Computed values

When the reaction C6H17N2Si* → CH2* + C5H15N2Si* at a full inhibitor layer of bis(dimethylamino)dimethylsilane (bound by SiMe2(NMe2)2 → SiC6H17N2* + ½ H2; 0.7 per nm²) on clean cobalt (0001) surface (1.47 nm² periodic slab model) is calculated with optB88-vdW//r2SCAN+rVV10 (remark: r2SCAN+rVV10 missed its lab check on layers' densities and losses; the products may lie far above their lowest places), the reaction energy with products adsorbed is -0.02 eV.
When the reaction O-H* + Hf(NMe2)4 → O-Hf(NMe2)3* + HNMe2 (Hf(NMe2)4 = tetrakis(dimethylamido)hafnium) at a full inhibitor layer of dichlorodimethylsilane (bound by SiMe2Cl2 + H* → SiC2H6Cl* + HCl; 3.3 per nm²), less one molecule per cell, on amorphous HfO2 with 6.7 OH per nm² (1.19 nm² cell) is calculated with HSE06-D3(BJ)//r2SCAN+rVV10 (remark: not checked against measurements; one patch of a glass that a learned potential made), the ΔEr for forming the adsorbed products from the non-interacting reactants is -1.21 eV and the overall energy change of reaction from isolated reactants to isolated products is -1.15 eV.
When the reaction Ru(EtCp)2 → C14H17Ru* + H* (by C-H scission; Ru(EtCp)2 = bis(ethylcyclopentadienyl)ruthenium) at a full inhibitor layer of pinacolborane (bound by HBpin → BC6H12O2* + ½ H2; 2.5 per nm²), less one molecule per cell, on bare Ru(0001) (1.57 nm² cell) is calculated with r2SCAN+rVV10 (remark: not checked against measurements; a spectator ligand has slipped on or left its metal), the ΔEr for forming the adsorbed products from the non-interacting reactants is -1.09 eV.
We ran rev-vdW-DF2//r2SCAN+rVV10 on the reaction O-H* + Hf(MeCp)2Me(OMe) → O-Hf(MeCp)2Me* + MeOH (Hf(MeCp)2Me(OMe) = methoxo(methyl)bis(methylcyclopentadienyl)hafnium) on O-terminated TiN(111) with 1 ML O on the sites of the next N layer and H on 1/3 of the O atoms (1.62 nm² periodic slab model) (remark: not checked against measurements) and found that its ΔEr for forming the adsorbed products from the non-interacting reactants is -0.35 eV, its overall energy change of reaction from isolated reactants to isolated products is 0.40 eV, its annealed-surface reaction energy, separated reactants to separated products is 0.18 eV and its byproduct desorption energy, E_des is 0.74 eV.
We ran HSE06-D3(BJ)//r2SCAN+rVV10 on the reaction C3H9OSi* + H* → C3H10OSi at a full inhibitor layer of (dimethylamino)trimethylsilane (bound by SiMe3(NMe2) + H* → SiC3H9* + C2H7N; 2.8 per nm²) on native cobalt oxide, modelled as wurtzite CoO(0001) with 5.7 bridging OH/nm² (1.40 nm² periodic slab model) (remark: r2SCAN+rVV10 missed its lab check on layers' densities and losses) and found that its reaction energy with products adsorbed is 1.53 eV, its reaction energy to the separated products is 2.90 eV and its byproduct desorption energy, E_des is 1.37 eV.
We ran optB88-vdW//r2SCAN+rVV10 on the reaction Ru(EtCp)* + H2 → RuH* + EtCpH on amorphous Al2O3 with 7.2 OH per nm², carrying the product of O-H* + Ru(EtCp)(NC4H4) → O-Ru(EtCp)* + pyrrole (1.11 nm² cell) (remark: not checked against measurements; one patch of a glass that a learned potential made; the precursor's own reaction is doubtful; the reference surface relaxed to a lower form; the slab has a lower form) and found that its overall energy change of reaction from isolated reactants to isolated products is 3.87 eV and its annealed-surface reaction energy, separated reactants to separated products is 3.25 eV.
We ran r2SCAN+rVV10 on the reaction Si(OH)(OtBu)3 → Si(OtBu)3* + OH* (Si(OH)(OtBu)3 = tris(tert-butoxy)(hydroxy)silane) at a full inhibitor layer of aniline (bound by aniline → C6H6N* + ½ H2; 2.7 per nm²) on clean tungsten (110) surface (1.48 nm² periodic slab model) (remark: not checked against measurements) and found that its ΔEr for forming the adsorbed products from the non-interacting reactants is -0.58 eV.
We ran optB88-vdW//r2SCAN+rVV10 on the reaction Ge-H* + MoO2Cl2 → Ge-MoO2Cl* + HCl on Si0.5Ge0.5(100)-(2×1), with one H on each dimer atom (1.22 nm² cell) (remark: not checked against measurements; one random arrangement of the alloy) and found that its ΔEr for forming the adsorbed products from the non-interacting reactants is -0.02 eV, its overall energy change of reaction from isolated reactants to isolated products is 0.32 eV and its byproduct desorption energy, E_des is 0.34 eV.
When the reaction Ta(NtBu)(NMe2)3 → Ta(NtBu)(NMe2)2* + NMe2* (Ta(NtBu)(NMe2)3 = (tert-butylimido)tris(dimethylamido)tantalum) at a full inhibitor layer of aniline (bound by aniline → C6H6N* + ½ H2; 2.6 per nm²), less one molecule per cell, on clean molybdenum (110) surface (1.54 nm² periodic slab model) is calculated with rev-vdW-DF2//r2SCAN+rVV10 (remark: not checked against measurements), the ΔEr for forming the adsorbed products from the non-interacting reactants is -1.29 eV.
We ran r2SCAN+rVV10 on the reaction HfCl4 → HfCl3* + Cl* at a full inhibitor layer of (dimethylamino)trimethylsilane (bound by SiMe3(NMe2) → SiC5H14N* + ½ H2; 1.9 per nm²) on clean copper (110) surface (1.08 nm² periodic slab model) (remark: not checked against measurements; a product has no bond to the surface, and might desorb; the inhibitors move aside, over an unknown barrier) and found that its ΔEr for forming the adsorbed products from the non-interacting reactants is -0.90 eV.
We ran rev-vdW-DF2//r2SCAN+rVV10 on the reaction Ru(dmpd)* + H2 → RuH(dmpd)* + H* (with that H on an atom that held the fragment) on amorphous Ta₂O₅ with 4.7 OH·nm⁻² following the surface reaction O-H* + Ru(dmpd)2 → O-Ru(dmpd)* + Hdmpd (1.27 nm² periodic slab model) (remark: not checked against measurements; one patch of a glass that a learned potential made; the precursor's own reaction is doubtful; the slab has a lower form) and found that its ΔEr for forming the adsorbed products from the non-interacting reactants is 0.70 eV.
When the reaction O-[C4H12NSi]* + HfCl4 → O-HfCl3* + [C4H12NSi]Cl at a full inhibitor layer of bis(dimethylamino)dimethylsilane (bound by SiMe2(NMe2)2 + H* → SiC4H12N* + C2H7N; 2.0 per nm²) on Mo native oxide, modeled as a-MoO₃ with 4.1 OH/nm² (1.46 nm² periodic slab model) is calculated with rev-vdW-DF2//r2SCAN+rVV10 (remark: not checked against measurements; one patch of a glass that a learned potential made), the ΔEr for forming the adsorbed products from the non-interacting reactants is -0.45 eV and the overall energy change of reaction from isolated reactants to isolated products is 0.38 eV.